{"formula": "the reaction Al(CH3O)(CH3)* → Al(CH3O)* + CH3* on Al-terminated Al3Ta(110)", "xc": "r²SCAN+rVV10//rev-vdW-DF2", "remark": "this method puts whole depositions too far uphill", "reaction energy (each species adsorbed separately) [eV]": 1.09}
{"formula": "gaseous GeHI3", "case": "name: triiodogermane", "xc": "PBE0-D3(BJ)//ωB97X-D3(BJ)", "remark": "not checked against measurements", "adiabatic ionization energy (the cation is rearranged) [eV]": 9.02, "adiabatic electron affinity [eV]": 2.20}
{"formula": "amorphous SiO2 with 4.1 OH per nm²", "case": "C atom (in C2H2; bonded to H and C, and to Si of the surface) of reacted C2H2 (inserted into a surface Si-O bond), coverage 0.69 per nm²", "xc": "r²SCAN ΔSCF on r²SCAN+rVV10 geometries", "remark": "its lab check passed, but had no case like this; one small patch, and a learned potential made the glass; the surface is metastable, as it has a lower form; other products may be lower", "core-level C 1s binding energy (from the vacuum level of the adsorbate-free surface, calibrated to one measured line) [eV]": 289.92}
{"formula": "bare W(110)", "case": "reaction Mo(C6H6)2 → Mo(C6H6)* + C6H6* at a full inhibitor layer of acetic acid (bound by AcOH → C2H3O2* + ½ H2; 7.4 per nm²), less one molecule per cell,, 1.48 nm² cell, gas at 10 Pa", "xc": "transition-state theory on rev-vdW-DF2//r²SCAN+rVV10", "remark": "not checked against measurements; a lower path may exist; a surface atom is drawn up, over an unknown barrier; from a constrained structure, not a true saddle; the inhibitors move aside, over an unknown barrier; with estimated vibrations", "log10 of the rate constant of the reaction from the adsorbed state in s⁻¹ (250 °C)": -70.9}
{"formula": "amorphous In-Ga oxide (In:Ga = 3:1)", "case": "O atom (bonded to 1 In and 2 Ga; 3.13 Å from the defect) at an O vacancy (charge +2; the missing O was bonded to 2 In and 1 Ga; nearest metals In at 2.5 Å, In at 2.6 Å, Ga at 2.9 Å, Ga at 3.1 Å and In at 3.5 Å)", "xc": "r2SCAN meta-GGA", "remark": "not checked against measurements; a learned potential made the glass; without the cell's charged background, about 0.2 eV higher per unit of positive charge; with the core hole its sign may differ", "initial-state O 1s binding-energy shift (relative to its element's mean in the defect-free film) [eV]": 0.23, "initial-state O 1s binding-energy shift (relative to the same atom without the defect) [eV]": 0.01}
{"formula": "elemental silicon", "case": "vacancy next to substitutional nitrogen (VSi–NSi), charge +1, C3v symmetry, atom: the defect's N, with 3 Si as neighbours", "xc": "r2SCAN meta-GGA", "on-site force constant (stiffest axis, with all other atoms held) [eV/Å²]": 19.1, "on-site force constant (middle axis, with all other atoms held) [eV/Å²]": 19.0, "on-site force constant (softest axis, with all other atoms held) [eV/Å²]": 5.97}
{"formula": "gaseous TiEtCl⁻", "case": "quartet, rearranged, anion of: chloro(ethyl)titanium", "xc": "B2GP-PLYP-D3(BJ)//ωB97X-D3(BJ)", "remark": "the doublet is spin-contaminated, so the true gap may differ much; a ground state's spin is unsure", "electronic energy of the doublet relative to the quartet [eV]": 0.13}
{"formula": "β-trisilicon tetranitride", "case": "phosphorus-for-silicon substitution next to a boron-for-silicon substitution (PSi–BSi), charge -1, spin 1/2, about C1 symmetry, nucleus: N with 1 B at 1.60 Å, 1 P at 1.67 Å and 1 Si at 1.76 Å, 1.67 Å from the atom with the most spin", "xc": "DD-PBE0 on HSE06 geometries", "remark": "this charge is never the stable one", "isotropic ¹⁴N hyperfine coupling a [MHz]": 61.3, "axial ¹⁴N hyperfine coupling b (A∥ = a + 2b) [MHz]": 4.40, "quadrupole coupling eQVzz/h of ¹⁴N [MHz]": -2.53, "net spin on the atom (in its Voronoi cell) [electrons]": 0.099}
{"formula": "amorphous Al2O3 with 7.2 OH groups/nm²", "case": "surface O atom (bonded to 3 Al; accepting an H bond from O; 2.9 Å below the adsorbate-free surface's top heavy atom) beside reacted PCl3 (split into Cl2P (on O) and HCl (with H from the slab, with no bond to the surface)), coverage 0.90 per nm²", "xc": "PBEsol ΔSCF on r²SCAN+rVV10 geometries", "remark": "its lab check passed, but had no case like this; one small patch, and a learned potential made the glass; the surface is metastable, as it has a lower form; other products may be lower", "core-level O 1s binding energy (from the vacuum level of the adsorbate-free surface, calibrated to one measured line) [eV]": 536.01, "core-level O 1s binding-energy shift (relative to the substrate's own line) [eV]": -0.04}
{"formula": "clean molybdenum (110) surface", "case": "reaction HfCp(OMe)3 → Hf(C5H5)(OMe)2* + OMe* (HfCp(OMe)3 = (cyclopentadienyl)trimethoxohafnium), 1.12 nm² cell, gas at 10 Pa", "xc": "transition-state theory on r²SCAN+rVV10", "remark": "this method missed its lab check on sticking probabilities; the product can fall back, so it assumes a further step that takes 1 s; with estimated vibrations", "log10 of the net rate per site in s⁻¹, ignoring competing reactions (150 °C)": 3.4, "log10 of the net rate per site in s⁻¹, ignoring competing reactions (250 °C)": 2.6, "log10 of the net rate per site in s⁻¹, ignoring competing reactions (350 °C)": 2.1, "log10 of the net rate per site in s⁻¹, ignoring competing reactions (450 °C)": 1.7}
{"formula": "pair of neutral Si and Mo atoms in vacuum", "case": "lowest electronic state found, head-on collision, by centre-of-mass energy", "xc": "scalar-relativistic LDA", "remark": "not checked against measurements", "distance of closest approach (at 1 eV) [Å]": 1.678, "distance of closest approach (at 3 eV) [Å]": 1.612, "distance of closest approach (at 10 eV) [Å]": 1.460, "distance of closest approach (at 30 eV) [Å]": 1.258, "distance of closest approach (at 100 eV) [Å]": 1.002, "distance of closest approach (at 300 eV) [Å]": 0.756}
{"formula": "single N2 molecule on freestanding graphene with a pore formed by removing one six-carbon ring and substituting N for the 6 edge atoms", "xc": "transition-state theory on rev-vdW-DF2 on r²SCAN+rVV10 geometries", "remark": "not checked against measurements; rough, by a factor of ten or more; no tunnelling", "log10 of the rate of crossing the barrier through the sheet in s⁻¹ (per opening, from the gas at 1 bar, 25 °C)": -2.4, "log10 of the rate of crossing the barrier through the sheet in s⁻¹ (per opening, from the gas at 1 bar, 400 °C)": 2.1}
{"formula": "In2O3 with an amorphous structure", "case": "O atom (neighbours In at 2.08 Å (which has 4 O), In at 2.16 Å (4 O), In at 2.31 Å (7 O), In at 2.34 Å (5 O); 2.4 Å from the defect) at an O vacancy (charge +1; the missing O was bonded to 3 In; nearest metals In at 2.0 Å, In at 2.1 Å, In at 2.5 Å, In at 3.4 Å and In at 3.7 Å)", "xc": "r2SCAN meta-GGA", "remark": "not checked against measurements; a learned potential made the glass; this form is never the stable one in HSE06", "isotropic ¹⁷O hyperfine coupling [MHz]": -43.4, "principal ¹⁷O hyperfine value (smallest in size) [MHz]": -31.7, "principal ¹⁷O hyperfine value (middle in size) [MHz]": -31.9, "principal ¹⁷O hyperfine value (largest in size) [MHz]": -66.7}
{"formula": "the gas-phase dissociative ionization e⁻ + AlCl2(AsH3) → AlCl(AsH3)⁺ + Cl + 2 e⁻", "xc": "ωB97M-V//ωB97X-D3(BJ)", "remark": "not checked against measurements", "thermochemical threshold energy at 0 K [eV]": 10.96}
{"formula": "the gas-phase dissociative electron attachment e⁻ + SiCl2Br → SiClBr + Cl⁻", "xc": "B2GP-PLYP-D3(BJ)//ωB97X-D3(BJ)", "remark": "not checked against measurements", "thermochemical threshold energy at 0 K [eV]": -0.66}
{"formula": "one Mo atom on free-standing pristine monolayer 1H-MoS2, at 6% biaxial tension", "xc": "r²SCAN+rVV10", "remark": "this method missed its lab check; may not be converged", "energy relative to the free atom (at the transition state for passing through) [eV]": -1.93, "energy relative to bulk Mo (at the transition state for passing through) [eV]": 4.07}
{"formula": "wurtzite AlN with Mg on 33.3% of the cation sites and V on 16.7% of the cation sites", "case": "stress-free, one quasi-random Al24Mg16V8N48 cell", "xc": "r2SCAN meta-GGA", "static permittivity perpendicular to c (at fixed strain)": 11.07, "static permittivity along c (at fixed strain)": 13.56}
{"formula": "La-doped tetragonal (P42/nmc) Hf0.5Zr0.5O2 with La on 6.25% of cation sites and compensating vacancies on 1.56% of O sites", "case": "stress-free, one quasi-random Hf15Zr15La2O63 cell", "xc": "r2SCAN meta-GGA", "remark": "not checked against measurements; the tetragonal cell is distorted, and is tetragonal only on average", "shortest edge of the pseudocubic cell [Å]": 5.129, "middle edge of the pseudocubic cell [Å]": 5.130, "longest edge of the pseudocubic cell [Å]": 5.225}
{"formula": "WSi2", "sg": "I4/mmm", "case": "C11b structure, in compression along [110], other stresses relaxed", "xc": "r2SCAN meta-GGA", "transverse strain (along [001], at 0.8% compressive strain) [%]": 0.1, "transverse strain (along [001], at 2% compressive strain) [%]": 0.3, "transverse strain (along [001], at 4% compressive strain) [%]": 0.7, "transverse strain (along [001], at 6% compressive strain) [%]": 1.2, "transverse strain (along [001], at 8% compressive strain) [%]": 1.8, "transverse strain (along [001], at 10% compressive strain) [%]": 2.6}
{"formula": "gaseous (2,4-dimethylpentadienyl)(ethylcyclopentadienyl)ruthenium (Ru(EtCp)(dmpd))", "case": "C atom (bonded to 3 H and C; C-C 1.50 Å; one of 2 alike), isolated molecule", "xc": "r²SCAN ΔSCF on r²SCAN+rVV10 geometries", "remark": "its lab check passed, but lacked some of these elements", "core-level C 1s binding energy (from the vacuum level, calibrated to one measured line) [eV]": 290.26, "core-level C 1s binding-energy shift (relative to C bonded to 4 H in gaseous CH4) [eV]": -0.58, "initial-state part of the C 1s shift (relative to C bonded to 4 H in gaseous CH4) [eV]": 0.37, "final-state (screening) part of the C 1s shift (relative to C bonded to 4 H in gaseous CH4) [eV]": -0.95}
{"formula": "interstitial O in amorphous In-Zn-O with an In/Zn atomic ratio of 1/1", "case": "charge -1, with O bonded to Zn at 1.96 Å, Zn at 2.03 Å, Zn at 2.16 Å, In at 2.16 Å", "xc": "r2SCAN meta-GGA", "remark": "a learned potential made the glass", "Bader charge of that O [e]": -1.11}
{"formula": "distorted cubic TaN(100) without adsorbates", "case": "surface Ta atom (bonded to 5 N, and to C of the adsorbate; 0.7 Å below the adsorbate-free surface's top heavy atom) beside reacted SiMe3(NHSiMe3) (split into C3H10NSi (on Ta) and C3H9Si (on Ta)), coverage 0.65 per nm²", "xc": "r²SCAN+rVV10", "remark": "the thin slab distorts; the surface is metastable, as it has a lower form; other products may be lower", "shortest bond length Ta-N [Å]": 2.14, "longest bond length Ta-N [Å]": 2.32, "bond length Ta-C (to the adsorbate) [Å]": 2.86}
{"formula": "gaseous AlMe3(NMe3)", "case": "name: trimethyl(trimethylamine)aluminium", "xc": "ωB97M-V//ωB97X-D3(BJ)", "change in the cation's energy on relaxing from the neutral's geometry [eV]": -0.98}
{"formula": "hydroxylated anatase TiO2 (001) surface, terminal OH density 4.7 nm⁻², following replacement of 4.7 OH nm⁻² by F", "case": "1.28 nm² cell", "xc": "HSE06//r²SCAN+rVV10", "highest occupied level of the slab (relative to vacuum) [eV]": -9.76, "lowest unoccupied level of the slab (relative to vacuum) [eV]": -5.78}
{"formula": "the gas-phase dissociation nPrSH → CH3CH2CH2S + H", "case": "parent molecule: 1-propanethiol", "xc": "PBE0-D3(BJ)//ωB97X-D3(BJ)", "remark": "not checked against measurements", "bond dissociation energy at 0 K [eV]": 3.55}
{"formula": "the gas-phase dissociative ionization e⁻ + AlH(CF3) → Al(CF3) + H⁺ + 2 e⁻", "xc": "CCSD(T)//ωB97X-D3(BJ)", "remark": "not checked against measurements", "thermochemical threshold energy at 0 K [eV]": 15.43}
{"formula": "third intermediate in the aqueous cleavage of the B-O bond of B(OH)2-OSi(OH)3 (a cluster model of borosilicate glass) by HF with acetic acid", "case": "3 further explicit waters, etchant at 1 mol/L, its parts already together, associative path; at this point: adduct", "xc": "ωB97M-V/SMD//B3LYP-D4", "B-O Wiberg bond order (bond to the leaving group)": 0.53, "intrinsic atomic orbital charge on the central B [e]": 0.97, "intrinsic atomic orbital charge on the leaving O [e]": -0.77, "B-F Wiberg bond order (new bond)": 0.74}
{"formula": "3-atom Ir cluster on the bare (001) surface of tetragonal, β-Mo2N-type W2N", "case": "lowest form found, including any reaction with the surface", "xc": "r²SCAN+rVV10", "remark": "this method missed its lab check; it reacts with the surface, and a lower structure may well be missing; the slab's magnetism may be an artefact; the surface is metastable, as it has a lower form", "binding energy per atom against isolated adatoms (positive if bound) [eV]": 0.07, "energy per atom relative to the bulk metal [eV]": -0.22, "binding energy per atom against free atoms (positive if bound) [eV]": 7.80}
{"formula": "bare monoclinic HfO2(-111)", "case": "ordered monolayer of the sulfonic acid C10H5F17O3S (R-SO3H → RSO3* + H*, R = 1H,1H,2H,2H-perfluorodecyl, H* on a surface anion), 3.44 molecules per nm², 3 per cell", "xc": "optB88-vdW on rev-vdW-DF2 geometries", "remark": "this kind of calculation missed its lab check; such changes were mostly too negative", "change in work function on coating (the step in the vacuum level, with no band bending) [eV]": 0.44}
{"formula": "V_O near the a-Al2O3/bixbyite-In2O3(001) interface", "case": "1.1 Å into the amorphous Al2O3 from interface 2, total charge +1, reaction: H in the O vacancy → the vacancy + H on a nearby anion", "xc": "HISS", "remark": "one path at one site in one model; an end point may not be fully relaxed; more than one step, with one saddle converged; the products have a lower arrangement; not checked against measurements", "reverse barrier [eV]": 0.94}
{"formula": "gaseous CHFCl2", "case": "name: dichlorofluoromethane", "xc": "binary-encounter-Bethe (BEB) theory on Hartree-Fock orbitals with an ωB97M-V threshold", "remark": "not checked against measurements", "total electron-impact ionization cross section at 100 eV [Å²]": 8.54, "total electron-impact ionization cross section at 200 eV [Å²]": 6.99, "total electron-impact ionization cross section at 500 eV [Å²]": 4.20, "total electron-impact ionization cross section at 1000 eV [Å²]": 2.57}
{"formula": "Al3Ni", "sg": "Pnma, orthorhombic", "case": "nickel-on-aluminum antisite defect (NiAl), the 8d Al site", "xc": "r²SCAN + dilute-defect thermodynamics", "remark": "not checked against measurements", "effective formation energy at low temperature (stoichiometric crystal) [eV]": 1.12}